Calculations on a nearest-neighbor Cd_{Ga}–Sc_{Ga} pair in α-GaN (charge 0, spin 1/2, about Cs symmetry, nucleus: Ga with 4 N at 1.89 to 1.96 Å, 3.92 Å from the atom with the most spin, mean of 2 alike) with HSE06 (remark: the isotropic part lacks core polarization) yield a ⁶⁹Ga isotropic hyperfine coupling of -11.1 MHz and a b(⁶⁹Ga) (axial hf term, A∥ = a + 2b) of -0.20 MHz. Calculations on a Se vacancy with added H near the interface of amorphous HfO2 on monolayer WSe2 (1.6 Å into the monolayer WSe2 from interface 1) with HSE06+D3(BJ) (remark: one site in one model; one charge is only metastable; includes a wider rearrangement of the stack; its depth differs with its charge; this method missed its lab check) yield a CTL (-2/-3) referenced to the VBM of single-layer WSe2 of 1.94 eV. Calculations on an O atom (of a hydroxyl; neighbours Ga at 1.88 Å (which has 4 O), Ga at 1.89 Å (5 O); H at 1.043 Å; 1.04 Å from the defect) at interstitial H (charge +1; as a hydroxyl; nearest metals Ga at 2.3 Å, Ga at 2.6 Å, Ga at 2.8 Å, Ga at 2.8 Å and Ga at 2.8 Å) in amorphous In-Ga oxide (In:Ga = 1:5) (1 eV broadening, energy scale calibrated to ZnO's measured peak) with r²SCAN with half a core hole (remark: not checked against measurements; a learned potential made the glass) yield an O K-edge absorption intensity at the top of peak 1 of 2 (as a cross section) of 1.22 Mb and a maximum cross-section σ_max of O K-edge absorption peak 2 of 2 of 1.39 Mb. With r²SCAN on HSE06 geometries, we obtain for Ni_{Al} in alpha-Al2O3 in R-3c, rhombohedral (charge 0, spin 1/2, about C1 symmetry, nucleus: Al with 6 O at 1.84 to 1.98 Å, 3.49 Å from the atom with the most spin) (remark: the isotropic part lacks core polarization) an isotropic ²⁷Al HFCC of 3.52 MHz and an axial part b of the aluminum-27 hyperfine interaction (A∥ = A_iso + 2b) of 0.80 MHz. Calculations on an In atom (bonded to 6 O; to 5 O without the defect; 3.76 Å from the defect) at an O vacancy holding one H (charge -1; as H on metal; the missing O was bonded to 3 In; nearest metals In at 2.1 Å, In at 2.2 Å, In at 2.3 Å, Zn at 3.1 Å and Zn at 3.2 Å) in a-In-Zn-O (cation ratio In:Zn = 1:1) with r2SCAN (remark: such values missed their lab check, which had only other elements; a learned potential made the glass; it may ionize in a larger cell; metals trap two of the electrons, and in HSE06 such forms are almost never as stable as charge +1) yield a quadrupole coupling constant C_Q of ¹¹⁵In of -347 MHz and an electric field gradient asymmetry parameter of 0.56. With spin-polarized r²SCAN+rVV10 on geometries relaxed without spin, we obtain for the RuO2/o-Hf0.5Zr0.5O2/RuO2 stack in short circuit ((001)-oriented Pca2_1 film, O-terminated (100) electrodes) (8 cation planes thick, ordered alloy, rutile RuO2 strained to fit the film, abrupt single-domain model, polarization counted from cubic fluorite, with 1/2 O removed and 1/2 F added for each outermost cation at its top interface, polarized away from the top interface) (remark: the same calculation in HSE06 missed its lab check; sensitive to spin) an electron Schottky barrier height with polarization pointing away from the interface of 3.09 eV, an E_C − E_F at the interface that the polarisation points towards of 1.87 eV, a hole barrier Φ_h at the interface with negative bound polarization charge of 1.50 eV and a hole injection barrier at the electrode to which the polarization points of 2.72 eV. With transition-state theory with Eckart tunneling on PW6B95-D3(BJ)//ωB97X-D3(BJ), we obtain for the protonolysis reaction WCl5 + CH3C(O)OH → W(CH3C(O)O)Cl4 + HCl in the gas phase (remark: the same calculation in ωB97M-V missed its lab check on rates; part of the path wasn't followed, so the barrier may be higher; overstated, as the saddle lies below the reactants; strong spin-orbit coupling is left out) a log10 of the high-pressure-limit rate constant (cm³ molecule⁻¹ s⁻¹) at 100 °C of -14.3, a log10 of the high-pressure-limit rate constant (cm³ molecule⁻¹ s⁻¹) at 200 °C of -14.2, a log10 of the high-pressure-limit rate constant (cm³ molecule⁻¹ s⁻¹) at 300 °C of -14.1 and a log10 of the high-pressure-limit rate constant (cm³ molecule⁻¹ s⁻¹) at 400 °C of -14.0. Calculations on a nearest-neighbor Ca_{Al}–V_{N} pair in wurtzite AlN in P63mc, hexagonal (charge +1, spin 1/2, about Cs symmetry, nucleus: Al with 4 N at 1.87 to 1.93 Å, 2.97 Å from the atom with the most spin, mean of 2 alike) with PBEsol on HSE06 geometries yield a spin density integrated over the atom's Voronoi cell of 0.003 electrons. With rev-vdW-DF2, we obtain for the reaction HCHO* → CH2* + O* on Mo(110) precovered with 1.1 PhMe per nm² (1.75 nm² cell) (remark: this method missed its lab check on clean surfaces' barriers; any barrier to entering the layer is left out) an energy of the activated complex relative to the reactant in the gas phase of -2.00 eV. With PBEsol (partly with r²SCAN force constants) + T-matrix and Boltzmann transport, we obtain for Be_{Sn} in rutile SnO2 in P42/mnm, tetragonal (defect charge -2, Be in a relaxed off-site position, scattering by free carriers excluded, 1e20 defects per cm³, at 300 K within the RTA) (remark: the same calculation in r2SCAN missed its lab check on dopants that give free carriers; the defect's scattering is probably a little low) a phonon frequency at 50% thermal conductivity accumulation of 2.3 THz and a phonon MFP at 50% thermal conductivity accumulation of 38 nm. With PBE0-D3(BJ) on r²SCAN+rVV10 geometries, we obtain for the reaction Ti-O + NH3 → Ti-NH2 + H-O of one molecule with one Ti-O bond in glassy SrTiO3 (for one 1.77 Å Ti–O bond chosen for a low-energy transition state, attacked Ti bonded to 5 O, leaving O bonded to 1 Ti and 3 Sr at 91°, 100° and 147° to that bond) (remark: barely checked against measurements; a learned potential made the glass; other bonds change too; probably about 0.2 eV too low, to judge by coupled cluster on molecules; the search is unsure in glasses with a metal; the attacked bond doesn't fully break) a saddle-point energy (isolated molecule + pristine glass taken as zero) of 0.40 eV. With HSE06 on r²SCAN geometries, we obtain for an O atom (bonded to 2 Ga and 2 Zn; 2.36 Å from the defect) at an O vacancy (charge +2; the missing O was bonded to 1 Ga and 2 Zn; nearest metals Zn at 1.9 Å, Ga at 2.4 Å, Zn at 2.4 Å, Ga at 2.7 Å and Zn at 2.8 Å) in a-Ga-Zn-O (cation ratio Ga:Zn = 1:1) (remark: such values missed their lab check; a learned potential made the glass) a C_Q (e²qQ/h) of ¹⁷O of -3.00 MHz. Calculations on gaseous Mg(EtCp)(NH2)⁻ (doublet, anion of: amido(ethylcyclopentadienyl)magnesium) with ωB97X-D3(BJ) (remark: the ion is at best metastable) yield a ZPVE of 4.447 eV. With HSE06 + one-dimensional multiphonon theory, we obtain for Ru_{Ge} in rutile GeO2 in P42/mnm, tetragonal (M_tot = 3 μ_B at q = +1, M_tot = 2 μ_B at q = 0) (remark: other routes probably dominate; such values missed their lab check badly, and real capture can be far faster) a direct non-radiative multiphonon capture cross-section for holes at 300 K, defect initially in charge state 0 of 1.7e-22 cm², a direct non-radiative multiphonon capture cross-section for holes at 150 K, defect initially in charge state 0 of 2.4e-22 cm², a direct non-radiative multiphonon capture cross-section for holes at 450 K, defect initially in charge state 0 of 1.4e-22 cm², a direct multiphonon rate coefficient for hole capture at T = 300 K into the defect with initial charge q = 0 of 1.7e-15 cm³/s and an apparent activation energy E_σ for hole capture at charge 0, from the cross-section near 300 K of -0.01 eV. With PBEsol ΔSCF on r²SCAN+rVV10 geometries, we obtain for a surface Hf atom (bonded to 6 O and H; 1.1 Å below the adsorbate-free surface's top heavy atom) beside reacted B2H6 (rearranged) on hydroxylated monoclinic HfO2(001), with 7.6 bridging OH per nm² (coverage 0.95 per nm²) (remark: its lab check passed, but had no case like this; its calibration, in a metal, may not carry over; other products may be lower; less sure for a transition metal in a compound) an E_B(Hf 4f7/2) (adsorbate-free surface E_vac = 0, calibrated to one experimental line) of 21.25 eV. With r2SCAN, we obtain for an O atom (bonded to 3 In and 1 Ga; 3.26 Å from the defect) at interstitial H (charge +1; as a hydroxyl; nearest metals In at 2.3 Å, In at 2.6 Å, In at 2.7 Å, In at 2.7 Å and Ga at 3.0 Å) in amorphous In-Ga oxide (In:Ga = 2:1) (remark: such values missed their lab check; a learned potential made the glass) a C_Q (e²qQ/h) of ¹⁷O of -3.80 MHz and an electric field gradient asymmetry parameter of 0.78. Calculations on an In atom (bonded to 5 O and 1 H; to 5 O without the defect; 1.99 Å from the defect) at an O vacancy with one H 3.5 Å away (charge -1; as H on metal; the missing O was bonded to 2 In and 1 Ga; the metals nearest to the vacant site are In at 1.7 Å, In at 1.8 Å, In at 2.1 Å, In at 3.0 Å and In at 3.6 Å) in a-In–Ga–Zn–O with cation ratio In:Ga:Zn = 4:1:1 with HSE06 on r²SCAN geometries (remark: such values missed their lab check, which had only other elements; a learned potential made the glass; it may ionize in a larger cell; metals trap two of the electrons, and in HSE06 such forms are almost never as stable as charge +1) yield a quadrupole coupling constant C_Q of ¹¹⁵In of -148 MHz. Calculations on Pt_{i} in ordered Hf0.5Zr0.5O2 in P21, monoclinic (chemically ordered alloy) with DD-RSH-CAM (remark: a further charge may be stable; a lower state may be missing; this method missed its lab check) yield a highest stable charge q of 4 e. With r2SCAN, we obtain for an O atom (bonded to 1 In and 2 Ga; 3.52 Å from the defect) at an O vacancy (charge +2; the missing O was bonded to 2 Ga and 2 Zn; nearest metals Ga at 2.1 Å, Zn at 2.2 Å, Zn at 2.3 Å, Ga at 2.4 Å and In at 3.4 Å) in InGaZnO4 (amorphous, quench rate = 3 K/ps) (remark: not checked against measurements; a learned potential made the glass; without the cell's charged background, about 0.2 eV higher per unit of positive charge; with the core hole its sign may differ) an O 1s BE shift (initial state only) vs. mean O BE of the defect-free film of 0.07 eV and an initial-state contribution to the O 1s binding energy shift, referenced to the same atom with no defect present of 0.40 eV. Calculations on the aqueous cleavage of the Si-Si bond of SiH3-SiH3 (a cluster model of silicon) by water (no further explicit solvent waters, etchant at 1 M, direct pathway, no adduct) with r²SCAN-D4/SMD//B3LYP-D4 (remark: this method missed its lab check) yield a Gibbs free energy of activation ΔG‡ at 25 °C for the greatest climb from the reactants or any previously reached minimum of 173.5 kJ/mol and a common logarithm of the transition-state theory (TST) rate per bond per second in pure water at 25 °C of -17.6. Calculations on Ir_{Si} in c-Si (M_tot = 0 μ_B at q = +1, M_tot = 1 μ_B at q = 0) with DD-r²SCAN (remark: such values missed their lab check) yield a lattice relaxation energy in charge state +1, starting from the relaxed structure of charge state 0 of 0.14 eV, a Huang–Rhys factor for lattice relaxation after the charge-state change 0 → +1, evaluated in charge state +1 of 8.4, an effective vibrational quantum ħΩ at charge +1 along the generalized coordinate Q between charge states +1 and 0 of 16 meV, a lattice relaxation energy in charge state 0, starting from the relaxed structure of charge state +1 of 0.14 eV, a Huang–Rhys factor for lattice relaxation after the charge-state change +1 → 0, evaluated in charge state 0 of 8.5 and an effective vibrational quantum ħΩ at charge 0 along the generalized coordinate Q between charge states +1 and 0 of 17 meV. Calculations on an O atom (bonded to 3 Ga; 3.93 Å from the defect) at interstitial H (charge -1; as a hydroxyl; nearest metals Ga at 2.5 Å, Zn at 2.5 Å, Ga at 2.5 Å, Ga at 2.5 Å and Ga at 2.7 Å) in amorphous In-Ga-Zn oxide (In:Ga:Zn = 1:4:1) with r2SCAN (remark: not checked against measurements; a learned potential made the glass; metals trap two of the electrons, and in HSE06 such forms are almost never as stable as charge +1; includes a lasting rearrangement of the glass; without the cell's charged background, about 0.2 eV higher per unit of positive charge; with the core hole its sign may differ) yield an O 1s BE shift (initial state only) vs. mean O BE of the defect-free film of 0.04 eV and an initial-state contribution to the O 1s binding energy shift, referenced to the same atom with no defect present of -0.04 eV. Calculations on the reaction N-TaCl4* + N2H4 → N-TaCl3(NHNH2)* + HCl (co-reactant's ligand exchange; following N-H* + TaCl5 → N-TaCl4* + HCl; the grafted Ta is bonded to one N of the surface; one surface proton has also moved) on β-Si3N4(0001) with 6.0 NH2 and 6.0 NH per nm² (1.50 nm² cell) with r²SCAN+rVV10 (remark: this method missed its lab check on barriers; a higher saddle may lie on the way; other bonds change too; the path ends above the lowest product, and the step's own rise may be far lower) yield an overall energy barrier including desorption (largest rise from any state to a subsequent one) of 2.15 eV. With TASK, we obtain for interstitial H near the interface of HfO2/SiO2 on Si(110) (0.6 Å into the Si from interface 1, the upper (110) face of Si against SiO2, bonded to 1 Si at charge +1, bonded to 1 Si at charge -1) (remark: one site in one model; one charge is only metastable; the same calculation in HSE06 missed its lab check) a defect level (+1/0) above E_V of silicon of 1.05 eV. With HSE06 on r²SCAN+rVV10 geometries, we obtain for Al-substituted polar orthorhombic HfO2 with Al on 12.5% of cation sites and 3.12% of the O sites vacant to compensate it (Hf28Al4O62 SQS (one configuration), (001) film strained biaxially by -2%, collective polarization reversal, anions crossing the cation planes, Pbcm-mediated) (remark: a more distorted form of the stress-free polar phase is lower) a calculated electronic band gap (at the transition state) of 4.8 eV. With r²SCAN on HSE06 geometries, we obtain for C on O's site next to interstitial Li in β-Ga2O3 in C2/m (charge 0, spin 1/2, on the O site with 4 Ga at a mean 2.01 Å, about C1 symmetry, nucleus: Ga with 5 O at 1.89 to 2.14 Å, 1 C at 2.00 Å and 1 Li at 2.27 Å, 2.0 Å from the atom with the most spin) (remark: this charge is never the stable one; the isotropic part lacks core polarization; in a test radical the isotropic part was over 25% off the all-electron value) a ⁶⁹Ga isotropic hyperfine coupling of -120 MHz and a b(⁶⁹Ga) (axial hf term, A∥ = a + 2b) of 2.64 MHz. Calculations on the intermediate in the aqueous cleavage of the Ge-O bond of Ge(GeH3)(OH)2-OGeH3 (a cluster model of germanium's native oxide) by HF2⁻ (3 further explicit waters, etchant at 1 mol/L, associative path; at this point: adduct) with ωB97M-V/SMD//B3LYP-D4 yield a Ge(central)–O(leaving) Wiberg index of 0.48, an IAO partial charge of the central Ge of 1.36 e, an IAO-derived partial atomic charge on the O being displaced of -0.86 e and a Wiberg bond index (WBI) for the new Ge-F bond of 0.42. Calculations on Re_W in a-W36Si14N50 (mean across local environments, one per site) with PBEsol on r²SCAN geometries (remark: not checked against measurements; a learned potential made the glass; sites were chosen for an easy hop of the host's atom) yield an impurity–vacancy binding energy with a neighboring V_W (positive values mean attraction) of -0.45 eV. Calculations on an O atom (neighbours Zn at 1.86 Å (which has 4 O), Zn at 1.90 Å (4 O), Zn at 1.91 Å (5 O)) in a-In-Zn-O (cation ratio In:Zn = 1:5) (no defects, quench no. 6, restructured to lower energy, spectral broadening 1 eV, energy calibration based on the experimental peak position of ZnO) with r²SCAN with a full core hole (remark: such values missed their lab check; a learned potential made the glass) yield an O K-edge onset energy (σ = 0.25 Mb) of 531.55 eV, a center of gravity of the O K-edge absorption from 528 to 548 eV of 538.76 eV, an O K-edge NEXAFS peak position (1st of 3) of 534.2 eV, an E_peak (O K-edge XAS, 2nd of 3 peaks) of 536.6 eV and a photon energy at the 3rd of 3 O K-edge absorption maxima of 546.8 eV. With TASK on r²SCAN geometries, we obtain for germanium-doped diamond (Fd-3m, 1.56% of C sites substituted, 2.8×10²¹ cm⁻³) (neutral dopants in a periodic supercell, undoped r2SCAN lattice parameters, without SOC) (remark: not checked against measurements) a ratio of free-carrier concentration in the host bands to dopant concentration of 0.00. With HISS, we obtain for near-interfacial O_i defect in an a-Al2O3/a-InGaZn4O7 stack (0.1 Å from interface 1 in a-Al2O3, bonded to 2 O for q = +2 and to 2 Al + 3 Zn for q = -2) (remark: one site in one model; includes a wider rearrangement of the stack; the defect moves or rebonds away from this site; not converged with the cell's size; the same calculation in HSE06 missed its lab check) an effective electron correlation energy, U_eff, of the defect in charge state -1 of -0.67 eV. With r²SCAN+rVV10, we obtain for layered hexagonal (held flat) ZnO with Ca on 25% of the cation sites (clamped to the wurtzite phase's (0001) plane at +1% biaxial strain, one quasi-random Zn36Ca12O48 cell) a cell volume per cation of 23.84 Å3, an axial ratio c/a of 1.396 and a mean in-plane stress (tensile positive) of -9.4 GPa.